the gallium aluminum arsenide GaAl4As5 (Cm) (-3% axial strain along [001] at fixed cross-section) was studied in DFT (PBEsol), where its harmonic mean of the directional hole effective masses equals 0.220 m0, its strain energy per atom equals 9.391 meV atom⁻¹ and its stress along the uniaxial loading direction (positive for tension) equals -4.398 GPa.

AgNCO (R3m) (fixed NaNCO cell) was studied in DFT (PBEsol), where its harmonic mean of the directional hole effective masses equals 1.148 m0.

titanium orthosilicate (TiSiO4) (P-3m1) (pressurized to 2 GPa) was studied in DFT (PBE), where its harmonic mean of the directional hole effective masses equals 1.149 m0.

the lead bismuth zirconium oxide PbBi2ZrO6 (R3) was studied in DFT-LDA, where its harmonic mean of the directional hole effective masses equals 0.824 m0.

NaHZr2O5 (Cm) was studied in PBE+D3(BJ) (remark: doubtful), where its harmonic mean of the directional hole effective masses equals 1.586 m0.

potassium hexabromoselenate(IV) (K2SeBr6) (Fm-3m) (-2% uniaxial strain parallel to [110]) was studied in DFT-LDA (remark: doubtful), where its harmonic mean of the directional hole effective masses equals 0.784 m0.

Within DFT (PBEsol), TiSi3O8 (Immm) is found to have a harmonic mean of the directional hole effective masses of 1.433 m0.

hafnium(IV) sulfide (HfS2) (Fd-3m) was studied in DFT (PBE), where its harmonic mean of the directional hole effective masses equals 0.480 m0.